First-principles data

We ran DFT-r2SCAN on a (1 0 1) slab of AuBa$_3$O$_4$ (space group No. 51) (remark: may be polar) and found that its surface energy is 0.73 J/m2.
When Co2VSn (space group Fm-3m) is calculated with DFT-r2SCAN, the magnetic moment is 0.75 μB/atom. Experimentally, it has a saturation moment per atom of 0.302 μB (L2_1 Heusler).